Compound & Symmetry & System & Functional & Remark & Result \\
\hline
hydrolysis of Si(NHSiH$_3$)(OSiH$_3$)(OH)-NHSiH$_3$ (a SiON cluster model) at the Si-N bond by liquid water & - & 3 further explicit waters, in pure water, associative path & r2SCAN-D4/SMD//B3LYP-D4 & this method missed its lab check; ωB97M-V's Si-N barriers are far below those from measured etch rates & Δ‡G at 25 °C (greatest increase from the reactants or any preceding local minimum) 71.7 kJ mol⁻¹; log10 of the Eyring rate constant per bond (s⁻¹) in pure water at 25 °C 0.2 \\
rutile TiO2 & P42/mnm & Cu on Ti's site, charge -2, spin 1/2, about C2h symmetry, nucleus: Ti with 6 O at 1.85 to 2.12 Å, 3.44 Å from the atom with the most spin, mean of 2 alike & r2SCAN on HSE06 geometries & hardly checked against measurements for such a metal; in a test radical the isotropic part was over 25% off the all-electron value & A$_{iso}$(⁴⁷Ti) -1.53 MHz; dipolar hyperfine constant T for ⁴⁷Ti (A∥ = a$_{iso}$ + 2T) -0.39 MHz \\
perovskite CdSnO3 & - & stress-free, space group Pnma & r2SCAN+rVV10 & not checked against measurements & proportion of the valence band edge derived from oxygen states 0.88; proportion of the valence band edge derived from cadmium states 0.11; CBM O fraction 0.39; CBM Cd fraction 0.33; CBM Sn fraction 0.29 \\
clean Cu(100) & - & ordered monolayer of the carboxylic acid C7H6O2 (R-COOH → RCOO* + ½ H2, R = phenyl), 4.51 molecules per nm², 2 per cell & rev-vdW-DF2 & this kind of calculation missed its lab check; such tilts were far too large & average angle between the molecular tails and the surface normal 1 degrees \\
amorphous SiO$_2$ slab with 4.1 Si-bound CH$_3$ groups per nm² of surface & - & etch step (*O)3Si(CH3) + HF(g) + H2O(g) → (*O)2SiF(CH3) + *OH + H2O(g) (HF breaking the Si-O back bond, with H2O as the proton's relay), at the Si that starts bonded to O at 1.62, O at 1.64, O at 1.67 and C at 1.85 Å, whose 1.62 Å bond breaks, 1.45 nm² cell & rev-vdW-DF2//r2SCAN+rVV10 & not checked against measurements; may include the release of crowding strain; one patch of a glass that a learned potential made; one site of one small amorphous model & reaction energy from separated reactants to separated products -0.15 eV; reaction energy ΔE$_r$ (free reactants to adsorbed products, desorption excluded) -0.66 eV \\
Al1 Ti1 & P4/mmm, No. 123 & suspended 0.47 nm diameter [110]-oriented nanowire, indices of the four-atom cell, 3 atoms per repeat, as Al2Ti, 300 K, current along the wire & RPBE on rescaled r2SCAN geometries & not checked against measurements; the relaxation wasn't fully converged & conductance in the ballistic limit 2.68 G₀; area-normalized ballistic conductance 1.18 ×10¹⁵ S/m²; (G$_{bal}$/A)/(G$_{bal}$/A)_bulk 1.41; σ/σ$_{bulk}$ in the constant relaxation time approximation with τ = τ$_{bulk}$ 1.72; percentage of ballistic conductance carried by majority-spin electrons 62 % \\
the gas-phase ligand exchange SiBr4 + SiH3N(CH3)2 → SiBr3N(CH3)2 + SiH3Br & - & - & ωB97M-V//ωB97X-D3(BJ) & not checked against measurements; part of the path wasn't followed, so the barrier may be higher & Δ‡H at 298 K (singlet PES, referenced to separated reactants) 70.6 kJ mol⁻¹ \\
bare alpha-Al$_2$O$_3$ (0001) & - & surface Al atom (bonded to 3 O, and to Cl of the adsorbate; 0.7 Å above the adsorbate-free surface's top heavy atom) beside intact adsorbed MoOCl4, coverage 0.73 per nm² & PBEsol ΔSCF on r2SCAN+rVV10 geometries & its lab check passed, but had no case like this; partly dissociated, with a bond stretched by over 18%; a bond of the surface opens & Al 2p3/2 CLS relative to the substrate component 0.60 eV \\